First-principles data

When gas-phase negative ion formation via e⁻ + NiBr(NH₂) → Ni(NH₂) + Br⁻ is calculated with PBE0-D3(BJ)//ωB97X-D3(BJ) (remark: not checked against measurements), the thermochemical threshold at 0 K is 0.47 eV.
When the reaction Rh(CH2CHCH2)3* → Rh(CH2CHCH2)2(CH2CHCH)* + H* on Rh(111) precovered with 3.8 NH per nm² (1.57 nm² cell) is calculated with r2SCAN+rVV10//rev-vdW-DF2 (remark: the same calculation in rev-vdW-DF2 missed its lab check on clean surfaces' barriers; any barrier to entering the layer is left out; the slab's lower magnetic state isn't used), the energy of the activated complex relative to the reactant in the gas phase is -0.50 eV.
We ran r2SCAN+rVV10 on the reaction Si-O + NH3 → Si-NH2 + H-O of one molecule with one Si-O bond in amorphous-phase Si₂N₂O (one bond chosen for a low TS, 1.63 Å long, coordination 3 O + 1 N at the attacked Si and 2 Si at the leaving O, angle at that O 122°) (remark: barely checked against measurements; a learned potential made the glass; probably about 0.2 eV too low, to judge by coupled cluster on molecules; the attacked bond doesn't fully break) and found that its relative TS energy ΔETS (w.r.t. the gas-phase reactant and guest-free glass) is 0.42 eV and its reaction barrier measured from the molecule's most stable state beside the bond is 1.46 eV.
We ran LAK + Boltzmann transport with a constant mean free path on BaMg₂Sn₂ (P4/nmm) (geometry optimized at the r²SCAN level) (remark: the same calculation in r2SCAN missed its lab check; a component's sign depends on the scattering that is assumed; may not be converged; so anisotropic that a polycrystal's value can lie far from the mean) and found that its low-field Hall coefficient R0 for H ∥ a at T = 295 K is -3.19 ×10⁻¹⁰ m³/C, its ordinary Hall resistivity per unit field ρH/B at 295 K for weak B along c (negative for electron-like conduction) is 4.42 ×10⁻¹⁰ m³/C and its low-field ordinary Hall constant at 295 K, averaged over field directions (positive if hole-like) is -0.655 ×10⁻¹⁰ m³/C.